First-principles data

We ran LAK on r²SCAN geometries on an O atom (bonded to 2 In and 1 Zn; 2.93 Å from the defect) at interstitial H (charge +1; as a hydroxyl; nearest metals Zn at 2.4 Å, In at 2.6 Å, In at 2.7 Å, Ga at 2.9 Å and In at 3.4 Å) in reduced-density amorphous InGaZnO4 (ρ = 5.53 g cm⁻³) (remark: such values missed their lab check; a learned potential made the glass; includes a lasting rearrangement of the glass; the sign means little, as η is near 1) and found that its C_Q(¹⁷O) is 4.05 MHz.
When a C atom (in C2H6Al; bonded to 3 H and Al; one of 2 alike) of the adsorbed product of the step O-SiMe3* + AlMe3 → O-AlMe2* + SiMe4 (earlier: SiMe3(NMe2) binds at O-H and loses NMe2 as HNMe2) on low-cristobalite SiO2 (101) facet terminated by single silanols at 4.9/nm² (areal coverage of 0.61 per square nanometer) is calculated with HSE06 ΔSCF on r²SCAN+rVV10 geometries (remark: its lab check passed, but had no case like this; the product may have lower forms), the C 1s binding energy (referenced to the vacuum level of the adsorbate-free surface, calibrated to one measured line) is 289.12 eV.